Relaxed structures from a DFT study of SiH2Cl2 adsorbed on Si-terminated IrSi(011) (axes b < a < c) precovered with 7.6 Si per nm²

They can include metastable forms and reference structures, such as a clean host or a free molecule. Learned potentials proposed many of the starting structures, and made any amorphous part.

A slab (Cl2H2Ir48Si61), relaxed in rev-vdW-DF2 with the first 48 atoms held:
113
Lattice="13.176 0 0 -5.5698 11.9409 0 0 0 27.5" pbc="T T F"
Si 6.923 2.416 6
Si -0.296 2.818 6
Si 2.237 5.401 6
Si 8.194 5.803 6
Si -2.449 8.386 6
Si 3.507 8.788 6
Si 6.04 11.371 6
Si -1.179 11.774 6
Ir 0.398 0.6 6.788
Ir 4.62 2.107 6.788
Ir 8.888 3.585 6.788
Ir -0.066 5.092 6.788
Ir 4.201 6.571 6.788
Ir 8.423 8.078 6.788
Ir -0.485 9.556 6.788
Ir 3.737 11.063 6.788
Ir 6.696 0.194 7.05
Ir 10.963 1.672 7.05
Ir 2.009 3.179 7.05
Ir 6.277 4.657 7.05
Ir -2.677 6.164 7.05
Ir 1.59 7.643 7.05
Ir 5.812 9.15 7.05
Ir -3.096 10.628 7.05
Si 2.703 0.961 7.837
Si 8.66 1.364 7.837
Si 11.193 3.947 7.837
Si 3.973 4.349 7.837
Si 6.506 6.932 7.837
Si -0.713 7.334 7.837
Si 1.82 9.917 7.837
Si 7.777 10.319 7.837
Si 12.434 0.724 8.916
Si 5.215 1.126 8.916
Si 7.747 3.709 8.916
Si 0.528 4.111 8.916
Si 3.061 6.694 8.916
Si 9.018 7.096 8.916
Si -1.625 9.68 8.916
Si 4.331 10.082 8.916
Ir 10.131 0.415 9.704
Ir 1.222 1.894 9.704
Ir 5.444 3.401 9.704
Ir 9.712 4.879 9.704
Ir 0.758 6.386 9.704
Ir 5.025 7.864 9.704
Ir -3.929 9.371 9.704
Ir 0.339 10.849 9.704
Ir 7.533 1.517 9.953
Ir -1.381 2.981 10.028
Ir 2.848 4.502 9.952
Ir 7.107 5.966 10.03
Ir -1.839 7.488 9.951
Ir 2.422 8.952 10.028
Ir 6.65 10.473 9.953
Ir -2.264 11.936 10.028
Si 3.523 2.296 10.723
Si 9.514 2.639 10.725
Si -1.163 5.282 10.721
Si 4.826 5.625 10.732
Si 7.324 8.268 10.724
Si 0.141 8.611 10.727
Si 2.638 11.252 10.725
Si -4.544 11.594 10.727
Si 0.055 1.991 11.808
Si 6.025 2.487 11.83
Si 8.542 4.975 11.808
Si 1.343 5.472 11.829
Si 3.859 7.963 11.811
Si -3.348 8.459 11.83
Si -0.827 10.948 11.81
Si 5.141 11.442 11.83
Ir 6.741 0.228 12.541
Ir 2.054 3.212 12.535
Ir -2.633 6.195 12.529
Ir 5.857 9.184 12.538
Ir 8.308 2.728 12.821
Ir 3.625 5.718 12.835
Ir -1.066 8.699 12.826
Ir 7.425 11.686 12.824
Ir 4.085 1.214 12.867
Ir 10.963 1.698 12.882
Ir -0.601 4.197 12.864
Ir 6.277 4.683 12.884
Ir 7.888 7.182 12.866
Ir 1.588 7.669 12.877
Ir 3.202 10.169 12.868
Ir -3.096 10.655 12.886
Si 1.773 1 13.591
Si 10.264 3.985 13.59
Si 5.578 6.972 13.602
Si 0.889 9.956 13.593
Si 9.086 0.453 13.732
Si 4.404 3.436 13.737
Si -0.288 6.422 13.727
Si 8.205 9.406 13.734
Si 5.399 0.151 14.635
Si 0.708 3.129 14.63
Si 9.209 6.12 14.627
Si 4.512 9.099 14.636
Si 12.183 0.99 14.828
Si 7.509 3.973 14.819
Si 2.801 6.973 14.83
Si -1.872 9.945 14.83
Si 7.428 1.443 14.986
Si 2.73 4.426 14.966
Si -1.945 7.411 14.98
Si 6.536 10.396 14.969
Cl 5.387 5.724 17.272
Cl 7.917 7.912 17.597
H 8.098 5.058 18.047
Si 7.125 6.148 18.297
H 6.781 6.32 19.727

A slab (Cl2H2Ir48Si61), relaxed in rev-vdW-DF2 with the first 48 atoms held:
113
Lattice="13.176 0 0 -5.5698 11.9409 0 0 0 27.5" pbc="T T F"
Si 6.923 2.416 6
Si -0.296 2.818 6
Si 2.237 5.401 6
Si 8.194 5.803 6
Si -2.449 8.386 6
Si 3.507 8.788 6
Si 6.04 11.371 6
Si -1.179 11.774 6
Ir 0.398 0.6 6.788
Ir 4.62 2.107 6.788
Ir 8.888 3.585 6.788
Ir -0.066 5.092 6.788
Ir 4.201 6.571 6.788
Ir 8.423 8.078 6.788
Ir -0.485 9.556 6.788
Ir 3.737 11.063 6.788
Ir 6.696 0.194 7.05
Ir 10.963 1.672 7.05
Ir 2.009 3.179 7.05
Ir 6.277 4.657 7.05
Ir -2.677 6.164 7.05
Ir 1.59 7.643 7.05
Ir 5.812 9.15 7.05
Ir -3.096 10.628 7.05
Si 2.703 0.961 7.837
Si 8.66 1.364 7.837
Si 11.193 3.947 7.837
Si 3.973 4.349 7.837
Si 6.506 6.932 7.837
Si -0.713 7.334 7.837
Si 1.82 9.917 7.837
Si 7.777 10.319 7.837
Si 12.434 0.724 8.916
Si 5.215 1.126 8.916
Si 7.747 3.709 8.916
Si 0.528 4.111 8.916
Si 3.061 6.694 8.916
Si 9.018 7.096 8.916
Si -1.625 9.68 8.916
Si 4.331 10.082 8.916
Ir 10.131 0.415 9.704
Ir 1.222 1.894 9.704
Ir 5.444 3.401 9.704
Ir 9.712 4.879 9.704
Ir 0.758 6.386 9.704
Ir 5.025 7.864 9.704
Ir -3.929 9.371 9.704
Ir 0.339 10.849 9.704
Ir 6.65 10.474 9.95
Ir 7.533 1.517 9.955
Ir -1.381 2.981 10.029
Ir 2.847 4.502 9.953
Ir 7.108 5.965 10.029
Ir -1.839 7.487 9.953
Ir 2.422 8.952 10.028
Ir -2.264 11.937 10.026
Si 3.522 2.296 10.723
Si 9.514 2.639 10.727
Si -1.164 5.281 10.723
Si 4.827 5.624 10.73
Si 7.327 8.267 10.72
Si 0.14 8.612 10.727
Si 2.637 11.253 10.726
Si -4.546 11.596 10.726
Si 0.054 1.991 11.809
Si 6.025 2.488 11.832
Si 8.543 4.975 11.809
Si 1.341 5.47 11.829
Si 3.859 7.961 11.807
Si -3.346 8.455 11.83
Si -0.826 10.95 11.81
Si 5.14 11.443 11.83
Ir 6.74 0.228 12.547
Ir 2.053 3.212 12.539
Ir -2.632 6.196 12.537
Ir 5.86 9.181 12.525
Ir 8.307 2.728 12.823
Ir 3.624 5.716 12.831
Ir -1.063 8.7 12.829
Ir 7.423 11.684 12.823
Ir 4.084 1.214 12.868
Ir 10.963 1.698 12.886
Ir -0.601 4.197 12.868
Ir 6.277 4.684 12.888
Ir 7.889 7.181 12.865
Ir 1.589 7.667 12.87
Ir 3.203 10.166 12.866
Ir -3.099 10.655 12.874
Si 1.772 0.998 13.591
Si 10.262 3.984 13.591
Si 5.579 6.974 13.594
Si 0.892 9.954 13.592
Si 9.087 0.45 13.736
Si 4.401 3.437 13.736
Si -0.284 6.423 13.73
Si 8.202 9.408 13.727
Si 5.392 0.154 14.64
Si 0.709 3.128 14.634
Si 9.203 6.121 14.633
Si 4.522 9.099 14.626
Si 12.187 0.987 14.828
Si 7.506 3.972 14.826
Si 2.808 6.965 14.825
Si -1.877 9.961 14.818
Si 7.427 1.438 14.987
Si 2.733 4.424 14.977
Si -1.948 7.422 14.977
Si 6.54 10.394 14.976
H 0.663 8.713 16.107
Cl 2.716 10.248 17.446
Si 1.119 8.945 17.504
H 1.528 7.71 18.211
Cl -0.426 9.823 18.538

A slab (Cl2H2Ir48Si61), relaxed in rev-vdW-DF2 with the first 48 atoms held:
113
Lattice="13.176 0 0 -5.5698 11.9409 0 0 0 27.5" pbc="T T F"
Si 6.923 2.416 6
Si -0.296 2.818 6
Si 2.237 5.401 6
Si 8.194 5.803 6
Si -2.449 8.386 6
Si 3.507 8.788 6
Si 6.04 11.371 6
Si -1.179 11.774 6
Ir 0.398 0.6 6.788
Ir 4.62 2.107 6.788
Ir 8.888 3.585 6.788
Ir -0.066 5.092 6.788
Ir 4.201 6.571 6.788
Ir 8.423 8.078 6.788
Ir -0.485 9.556 6.788
Ir 3.737 11.063 6.788
Ir 6.696 0.194 7.05
Ir 10.963 1.672 7.05
Ir 2.009 3.179 7.05
Ir 6.277 4.657 7.05
Ir -2.677 6.164 7.05
Ir 1.59 7.643 7.05
Ir 5.812 9.15 7.05
Ir -3.096 10.628 7.05
Si 2.703 0.961 7.837
Si 8.66 1.364 7.837
Si 11.193 3.947 7.837
Si 3.973 4.349 7.837
Si 6.506 6.932 7.837
Si -0.713 7.334 7.837
Si 1.82 9.917 7.837
Si 7.777 10.319 7.837
Si 12.434 0.724 8.916
Si 5.215 1.126 8.916
Si 7.747 3.709 8.916
Si 0.528 4.111 8.916
Si 3.061 6.694 8.916
Si 9.018 7.096 8.916
Si -1.625 9.68 8.916
Si 4.331 10.082 8.916
Ir 10.131 0.415 9.704
Ir 1.222 1.894 9.704
Ir 5.444 3.401 9.704
Ir 9.712 4.879 9.704
Ir 0.758 6.386 9.704
Ir 5.025 7.864 9.704
Ir -3.929 9.371 9.704
Ir 0.339 10.849 9.704
Ir 7.534 1.518 9.954
Ir -1.38 2.982 10.029
Ir 2.847 4.503 9.954
Ir 7.111 5.968 10.028
Ir -1.838 7.488 9.955
Ir 2.421 8.952 10.029
Ir 6.65 10.473 9.957
Ir -2.264 11.938 10.028
Si 3.521 2.297 10.726
Si 9.516 2.64 10.729
Si -1.164 5.282 10.727
Si 4.832 5.626 10.716
Si 7.324 8.268 10.728
Si 0.141 8.611 10.733
Si 2.638 11.252 10.727
Si -4.545 11.598 10.728
Si 0.059 1.998 11.812
Si 6.029 2.489 11.829
Si 8.55 4.981 11.81
Si 1.338 5.477 11.831
Si 3.863 7.97 11.807
Si -3.342 8.462 11.831
Si -0.823 10.954 11.81
Si 5.145 11.448 11.833
Ir 6.744 0.234 12.542
Ir 2.055 3.216 12.543
Ir -2.63 6.203 12.542
Ir 5.857 9.186 12.556
Ir 8.313 2.733 12.828
Ir 3.625 5.709 12.804
Ir -1.057 8.709 12.837
Ir 7.426 11.687 12.827
Ir 4.088 1.218 12.871
Ir 10.969 1.705 12.888
Ir -0.597 4.208 12.875
Ir 6.283 4.687 12.879
Ir 7.892 7.188 12.87
Ir 1.6 7.673 12.888
Ir 3.204 10.176 12.875
Ir -3.094 10.66 12.876
Si 1.775 1.006 13.594
Si 10.266 3.99 13.595
Si 5.578 6.966 13.58
Si 0.892 9.962 13.599
Si 9.092 0.459 13.736
Si 4.403 3.444 13.727
Si -0.273 6.428 13.744
Si 8.21 9.413 13.733
Si 5.396 0.148 14.635
Si 0.725 3.15 14.642
Si 9.197 6.117 14.639
Si 4.511 9.114 14.646
Si 12.196 0.996 14.83
Si 7.494 3.974 14.828
Si 2.858 6.954 14.805
Si -1.881 9.968 14.832
Si 7.423 1.44 14.981
Si 2.758 4.438 14.994
Si -1.959 7.42 14.952
Si 6.552 10.4 14.992
Cl 0.985 9.007 17.149
Cl 0.484 5.747 17.898
H -1.49 7.854 18.096
Si -0.041 7.68 18.353
H 0.347 7.95 19.757

A slab (Cl2H2Ir48Si61), relaxed in rev-vdW-DF2 with the first 48 atoms held:
113
Lattice="13.176 0 0 -5.5698 11.9409 0 0 0 27.5" pbc="T T F"
Si 6.923 2.416 6
Si -0.296 2.818 6
Si 2.237 5.401 6
Si 8.194 5.803 6
Si -2.449 8.386 6
Si 3.507 8.788 6
Si 6.04 11.371 6
Si -1.179 11.774 6
Ir 0.398 0.6 6.788
Ir 4.62 2.107 6.788
Ir 8.888 3.585 6.788
Ir -0.066 5.092 6.788
Ir 4.201 6.571 6.788
Ir 8.423 8.078 6.788
Ir -0.485 9.556 6.788
Ir 3.737 11.063 6.788
Ir 6.696 0.194 7.05
Ir 10.963 1.672 7.05
Ir 2.009 3.179 7.05
Ir 6.277 4.657 7.05
Ir -2.677 6.164 7.05
Ir 1.59 7.643 7.05
Ir 5.812 9.15 7.05
Ir -3.096 10.628 7.05
Si 2.703 0.961 7.837
Si 8.66 1.364 7.837
Si 11.193 3.947 7.837
Si 3.973 4.349 7.837
Si 6.506 6.932 7.837
Si -0.713 7.334 7.837
Si 1.82 9.917 7.837
Si 7.777 10.319 7.837
Si 12.434 0.724 8.916
Si 5.215 1.126 8.916
Si 7.747 3.709 8.916
Si 0.528 4.111 8.916
Si 3.061 6.694 8.916
Si 9.018 7.096 8.916
Si -1.625 9.68 8.916
Si 4.331 10.082 8.916
Ir 10.131 0.415 9.704
Ir 1.222 1.894 9.704
Ir 5.444 3.401 9.704
Ir 9.712 4.879 9.704
Ir 0.758 6.386 9.704
Ir 5.025 7.864 9.704
Ir -3.929 9.371 9.704
Ir 0.339 10.849 9.704
Ir 2.847 4.503 9.95
Ir 7.534 1.517 9.953
Ir -1.381 2.982 10.028
Ir 7.109 5.966 10.026
Ir -1.84 7.488 9.955
Ir 2.422 8.951 10.029
Ir 6.65 10.472 9.953
Ir -2.265 11.936 10.029
Si 3.523 2.296 10.72
Si 9.513 2.642 10.727
Si -1.166 5.282 10.726
Si 4.827 5.625 10.726
Si 7.325 8.266 10.723
Si 0.142 8.609 10.727
Si 2.639 11.251 10.723
Si -4.546 11.595 10.73
Si 0.055 1.99 11.807
Si 6.027 2.485 11.829
Si 8.547 4.98 11.81
Si 1.337 5.473 11.83
Si 3.857 7.962 11.809
Si -3.348 8.458 11.832
Si -0.83 10.945 11.809
Si 5.143 11.44 11.829
Ir 6.74 0.225 12.537
Ir 2.056 3.211 12.525
Ir -2.633 6.199 12.547
Ir 5.856 9.183 12.538
Ir 8.31 2.73 12.829
Ir 3.619 5.714 12.823
Ir -1.066 8.698 12.823
Ir 7.427 11.687 12.831
Ir 4.086 1.21 12.865
Ir 10.961 1.696 12.869
Ir -0.6 4.196 12.866
Ir 6.274 4.684 12.873
Ir 7.887 7.185 12.868
Ir 1.59 7.668 12.885
Ir 3.202 10.168 12.867
Ir -3.096 10.654 12.887
Si 1.775 1.003 13.594
Si 10.265 3.983 13.592
Si 5.575 6.969 13.591
Si 0.889 9.955 13.591
Si 9.089 0.452 13.73
Si 4.399 3.437 13.727
Si -0.286 6.42 13.736
Si 8.204 9.407 13.736
Si 5.399 0.149 14.633
Si 0.718 3.129 14.626
Si 9.194 6.124 14.64
Si 4.512 9.099 14.633
Si 12.18 0.995 14.824
Si 7.494 3.991 14.819
Si 2.814 6.957 14.828
Si -1.868 9.942 14.826
Si 7.423 1.451 14.975
Si 2.736 4.423 14.975
Si -1.946 7.408 14.987
Si 6.535 10.395 14.976
H 10.016 2.737 16.1
Cl -1.117 4.288 17.433
Si 10.482 2.96 17.495
H 10.918 1.723 18.182
Cl 8.935 3.802 18.557

A slab (Cl2H2Ir48Si61), relaxed in rev-vdW-DF2 with the first 48 atoms held:
113
Lattice="13.176 0 0 -5.5698 11.9409 0 0 0 27.5" pbc="T T F"
Si 6.923 2.416 6
Si -0.296 2.818 6
Si 2.237 5.401 6
Si 8.194 5.803 6
Si -2.449 8.386 6
Si 3.507 8.788 6
Si 6.04 11.371 6
Si -1.179 11.774 6
Ir 0.398 0.6 6.788
Ir 4.62 2.107 6.788
Ir 8.888 3.585 6.788
Ir -0.066 5.092 6.788
Ir 4.201 6.571 6.788
Ir 8.423 8.078 6.788
Ir -0.485 9.556 6.788
Ir 3.737 11.063 6.788
Ir 6.696 0.194 7.05
Ir 10.963 1.672 7.05
Ir 2.009 3.179 7.05
Ir 6.277 4.657 7.05
Ir -2.677 6.164 7.05
Ir 1.59 7.643 7.05
Ir 5.812 9.15 7.05
Ir -3.096 10.628 7.05
Si 2.703 0.961 7.837
Si 8.66 1.364 7.837
Si 11.193 3.947 7.837
Si 3.973 4.349 7.837
Si 6.506 6.932 7.837
Si -0.713 7.334 7.837
Si 1.82 9.917 7.837
Si 7.777 10.319 7.837
Si 12.434 0.724 8.916
Si 5.215 1.126 8.916
Si 7.747 3.709 8.916
Si 0.528 4.111 8.916
Si 3.061 6.694 8.916
Si 9.018 7.096 8.916
Si -1.625 9.68 8.916
Si 4.331 10.082 8.916
Ir 10.131 0.415 9.704
Ir 1.222 1.894 9.704
Ir 5.444 3.401 9.704
Ir 9.712 4.879 9.704
Ir 0.758 6.386 9.704
Ir 5.025 7.864 9.704
Ir -3.929 9.371 9.704
Ir 0.339 10.849 9.704
Ir 7.534 1.517 9.952
Ir -1.382 2.982 10.031
Ir 2.848 4.503 9.951
Ir 7.109 5.967 10.027
Ir -1.84 7.488 9.957
Ir 2.423 8.952 10.028
Ir 6.65 10.473 9.954
Ir -2.264 11.937 10.028
Si 3.524 2.297 10.721
Si 9.512 2.641 10.732
Si -1.167 5.283 10.725
Si 4.828 5.626 10.727
Si 7.324 8.266 10.727
Si 0.143 8.61 10.728
Si 2.64 11.252 10.724
Si -4.544 11.595 10.723
Si 0.054 1.992 11.807
Si 6.031 2.489 11.83
Si 8.551 4.983 11.812
Si 1.342 5.476 11.83
Si 3.863 7.966 11.811
Si -3.347 8.458 11.832
Si -0.827 10.948 11.808
Si 5.142 11.447 11.832
Ir 6.742 0.229 12.535
Ir 2.056 3.211 12.53
Ir 5.859 9.187 12.545
Ir -2.629 6.203 12.555
Ir 8.313 2.734 12.836
Ir 3.622 5.715 12.828
Ir -1.062 8.702 12.826
Ir 7.426 11.683 12.818
Ir 4.088 1.213 12.865
Ir 10.967 1.701 12.89
Ir -0.598 4.2 12.864
Ir 6.277 4.686 12.875
Ir 7.89 7.188 12.874
Ir 1.595 7.673 12.885
Ir 3.204 10.174 12.87
Ir -3.094 10.656 12.881
Si 1.777 0.999 13.587
Si 10.264 3.987 13.598
Si 5.577 6.974 13.593
Si 0.892 9.958 13.591
Si 9.092 0.455 13.74
Si 4.4 3.439 13.728
Si -0.279 6.425 13.731
Si 8.204 9.414 13.733
Si 5.397 0.146 14.631
Si 0.725 3.13 14.625
Si 9.192 6.123 14.645
Si 4.521 9.115 14.638
Si 12.213 0.992 14.817
Si 7.484 3.986 14.83
Si 2.821 6.965 14.83
Si -1.872 9.951 14.827
Si 7.418 1.444 14.97
Si 2.745 4.43 14.987
Si -1.948 7.416 14.976
Si 6.552 10.407 14.996
H -1.277 4.591 16.318
Cl 10.034 2.622 17.316
Si -1.689 4.053 17.638
Cl -0.05 3.193 18.532
H -2.246 5.082 18.548
